First-principles data

| Formula | Symmetry | System | Method | Remark | Result |
|---|---|---|---|---|---|
| Li3YB2O6 | P21/c, No. 14 | 600 K | r2SCAN | - | κph 2.0 W/m·K; κL (isotopically pure) 2.0 W/m·K; lattice contribution to the thermal conductivity with 100 nm grains 1.8 W/m·K; lattice contribution to the thermal diffusivity 0.57 mm²/s; isochoric heat capacity per unit volume 3.47 MJ/(m³ K); heat-capacity-weighted mean anharmonic linewidth relative to frequency (%) 5.2 |
| cubic TaScPb2O6 | Fm-3m, No. 225 | - | r2SCAN | - | E above hull 37 meV/atom; atomization energy per atom 6.04 eV atom⁻¹; density ρ 9.09 g cm⁻³; formation energy per atom including spin-orbit coupling -2.502 eV atom⁻¹ |
| rutile ZnF2 | P42/mnm | electrons | r2SCAN + SOC | - | absolute Seebeck coefficient S(T = 300 K) at doping level N = 1e+18 cm⁻³ -391 μV/K; absolute Seebeck coefficient S(T = 300 K) at doping level N = 1e+19 cm⁻³ -201 μV/K; absolute Seebeck coefficient S(T = 300 K) at doping level N = 1e+20 cm⁻³ -62 μV/K |
| Ga2Ni6Y3 | Im-3m, No. 229 | - | r2SCAN | - | room-temperature resistivity 99 μΩ-cm |
| PrOI | P4/nmm, No. 129 | 600 K | r2SCAN+rVV10 | - | median group speed of heat-carrying modes in the direction of poorest heat conduction 0.80 km/s; median τ of heat-carrying phonons along the direction of lowest κ 11 ps |
| NiAlCrO4 | P4122 | - | r2SCAN+U and HSE06 | - | static dielectric constant κ 8 |
| Nb2C | P-3m1, No. 164 | free holes | r2SCAN + SOC | The undoped crystal's own electrons and holes change the coefficient by 10 μV/K or more up to 10²¹ per cm³ at 300 K, up to 10²¹ at 600 K and up to 10²¹ at 900 K, and the second set's often at heavier doping and lower temperature too. Those values, of which some even have their sign reversed, hang on the overlap, and on giving electrons and holes the same relaxation time. r2SCAN can close a real gap. HSE06 gives these bands no gap | absolute Seebeck coefficient S(T = 600 K) at doping level N = 1e+18 cm⁻³ -37 μV/K; absolute Seebeck coefficient S(T = 600 K) at doping level N = 1e+19 cm⁻³ -37 μV/K; absolute Seebeck coefficient S(T = 600 K) at doping level N = 1e+20 cm⁻³ -37 μV/K; absolute Seebeck coefficient S(T = 600 K) at doping level N = 1e+21 cm⁻³ -26 μV/K |
| brownmillerite AlMnSr2O5 | - | 300 K | r2SCAN+U | - | wavenumber below which vibrational modes carry 50% of the heat current 67 cm-1; wavenumber below which vibrational modes carry 90% of the heat current 422 cm-1 |
| La2LiHO3 | Immm, No. 71 | - | HSE06 | - | high-frequency relative permittivity 4.66; optical index n 2.16; birefringence magnitude 0.112; below-bandgap Fresnel reflectance 0.135; electronic polarisability 11.4 Å³ per formula unit |
| Bi2Zr2O7 | Fd-3m | - | r2SCAN | - | average volume per atom 14 A^3/atom |
| RbErZnTe3 | Cmcm | - | r2SCAN+rVV10 and r2SCAN | - | αh 1.54; binding energy of the hole polaron 27 meV; polaronic hole mass 0.56 mₑ; mean longitudinal optical phonon energy 17 meV |
| Au5Sr | P6/mmm, No. 191 | - | r2SCAN | - | phonon contribution to the Helmholtz free energy (T = 50 K) 14 meV/atom; phonon contribution to the Helmholtz free energy (T = 100 K) 4 meV/atom; phonon contribution to the Helmholtz free energy (T = 200 K) -31 meV/atom; phonon contribution to the Helmholtz free energy (T = 298 K) -77 meV/atom; phonon contribution to the Helmholtz free energy (T = 600 K) -265 meV/atom; phonon contribution to the Helmholtz free energy (T = 1000 K) -574 meV/atom |
| ZnLi6O4 | P42/nmc, No. 137 | 300 K | r2SCAN | - | lattice thermal conductivity along the a axis 5.7 W/m·K; lattice contribution to the b-axis thermal conductivity 5.7 W/m·K; c-axis lattice thermal conductivity 6.2 W/m·K |
| CuInSeS | Cc | electrons | HSE06 + SOC | - | absolute Seebeck coefficient S(T = 900 K) at doping level N = 1e+18 cm⁻³ -375 μV/K; absolute Seebeck coefficient S(T = 900 K) at doping level N = 1e+19 cm⁻³ -192 μV/K; absolute Seebeck coefficient S(T = 900 K) at doping level N = 1e+20 cm⁻³ -70 μV/K |
| Tb3ReO7 | Amm2 | - | r2SCAN | - | Tb rms displacement from equilibrium along a, ⟨u_a²⟩^(1/2), at 298 K 0.065 Å; √⟨u_b²⟩ of Tb at 298 K 0.065 Å; u_rms,∥c(Tb, 298 K) 0.077 Å; Re rms displacement from equilibrium along a, ⟨u_a²⟩^(1/2), at 298 K 0.048 Å; √⟨u_b²⟩ of Re at 298 K 0.055 Å; u_rms,∥c(Re, 298 K) 0.066 Å |
| VAlGa2O6 | C2/c, No. 15 | - | r2SCAN+U | - | V rms displacement from equilibrium along a, ⟨u_a²⟩^(1/2), at 298 K 0.064 Å; √⟨u_b²⟩ of V at 298 K 0.056 Å; u_rms,∥c(V, 298 K) 0.055 Å; O rms displacement from equilibrium along a, ⟨u_a²⟩^(1/2), at 298 K 0.072 Å; √⟨u_b²⟩ of O at 298 K 0.070 Å; u_rms,∥c(O, 298 K) 0.066 Å |
| WCrO3 | P21/c, No. 14 | 300 K | r2SCAN+U | - | wavenumber below which vibrational modes carry 50% of the heat current 66 cm-1; wavenumber below which vibrational modes carry 90% of the heat current 127 cm-1 |
| Rh4Sc5Si10 | P4/mbm, No. 127 | - | PBEsol | - | free-carrier plasma frequency 3.0 eV; ⟨v_F²⟩^(1/2) 0.36 ×10⁶ m/s; ω_log 14 meV; ħω̄_2 19 meV; electron-phonon coupling constant λ times mean square phonon energy 290 meV²; median phonon energy weighted by α²F(ω)/ω 15 meV |
| SnBa2Se3F2 | Pnma, No. 62 | - | r2SCAN+rVV10 | without LO-TO splitting | highest phonon wavenumber at q = 0 (without LO–TO splitting) 319 cm-1 |
| SnMg2O4 | P4122, No. 91 | - | r2SCAN | - | rms atomic displacement of magnesium per Cartesian direction at 298 K 0.071 Å; rms atomic displacement of tin per Cartesian direction at 298 K 0.058 Å; rms atomic displacement of oxygen per Cartesian direction at 298 K 0.070 Å |
| Zn(NH3)2Se4 | P21 | holes | r2SCAN + SOC | The undoped crystal's own electrons and holes change the coefficient by 10 μV/K or more up to 10¹⁸ per cm³ at 900 K, and the second set's often at heavier doping and lower temperature too. Those values hang on the gap, and on giving electrons and holes the same relaxation time. r2SCAN usually makes a gap too narrow. HSE06 gives these bands a gap of 1.80 eV | maximum PF/τ at 300 K 11 ×10¹⁰ W/(m K² s); maximum PF/τ at 600 K 19 ×10¹⁰ W/(m K² s); maximum PF/τ at 900 K 20 ×10¹⁰ W/(m K² s) |
| CdZnSi2P4 | I-4 | - | r2SCAN | - | C16 0.1 GPa |
| CaLa2Se4 | P2/m | - | r2SCAN+rVV10 | - | rms atomic displacement of calcium per Cartesian direction at 298 K 0.107 Å; rms atomic displacement of lanthanum per Cartesian direction at 298 K 0.098 Å; rms atomic displacement of selenium per Cartesian direction at 298 K 0.102 Å |
| La3CrWO6S3 | P63/m | - | r2SCAN | - | rms atomic displacement of lanthanum per Cartesian direction at 298 K 0.075 Å; rms atomic displacement of chromium per Cartesian direction at 298 K 0.070 Å; rms atomic displacement of tungsten per Cartesian direction at 298 K 0.059 Å; rms atomic displacement of oxygen per Cartesian direction at 298 K 0.083 Å; rms atomic displacement of sulfur per Cartesian direction at 298 K 0.078 Å |